Simulation summary

A two-dimensional structure of S3 Sb4 Se3 was studied in DFT (r2SCAN) (remark: doubtful: it includes the strain energy of another functional's geometry), where its E_f equals -0.24 eV atom⁻¹.

Within DFT-PBE, a (11-20)-oriented Ba2 S6 Sc1 Ta1 surface (No. 148) (slab thickness = 7.1 Å) is found to have an average nearest-neighbor distance of 2.497 Å, a slab thickness between the outermost nuclei of 6.272 Å and a minimum interatomic distance of 2.280 Å.

Within DFT-PBE, C1 Mo3 P2 (No. 155) is found to have an electronic DOS in a window of about ±0.4 eV centered on the Fermi energy of 0.434 states/eV per atom.

The (001) surface of Na4SnS4 (P-421c) (6.9 Å film) was studied in DFT-PBEsol, where its EA equals 3.79 eV.

Within optB88-vdW, the point defect P_Se (site 5 of 7) in Mo2 S1 Se7 W2 (No. 6) (sublattice concentration 1/14) (remark: doubtful: it includes the strain energy of another functional's geometry) is found to have an energy of substitution of 1.17 eV.

Within PBE+D3(BJ), the neutral point defect S_Se (site 1 of 2) in S1 Se2 Zn3 (No. 186) (36-atom cell, chemical potentials of the pure elements) is found to have a defect formation energy of -0.51 eV.

Cd3 Hg3 S3 Se1 Te2 (No. 157) was studied in DFT-PBEsol, where its E_f equals -0.30 eV atom⁻¹.

Al3GaP4 (P-43m) was studied in PBE+D3(BJ), where its mixing enthalpy with respect to F-43m AlP and F-43m GaP equals 1.956 meV atom⁻¹.

The point defect Si_Al in Al1 As1 C2 Ti4 (No. 187) (sublattice concentration 1/4) was studied in DFT-PBEsol, where its electronic DOS in a window of about ±0.4 eV centered on the Fermi energy equals 0.468 states/eV per atom.

The neutral point defect Ba_i in Ba2 O6 Ti1 Zr1 (No. 225) (30-atom cell, chemical potentials of the pure elements) was studied in DFT-PBE (remark: doubtful: it includes the strain energy of another functional's geometry), where its defect formation energy equals 13.75 eV.

a (11-20)-oriented CuPt-ordered Ga2PAs surface (slab thickness = 8.0 Å) was studied in DFT-PBE, where its VBM depth below vacuum equals 5.15 eV.

a (10-10)-oriented Mg1 O2 Zn1 surface (No. 166) (slab thickness = 4.3 Å) was studied in PBE+D3(BJ), where its VBM depth below vacuum equals 3.61 eV.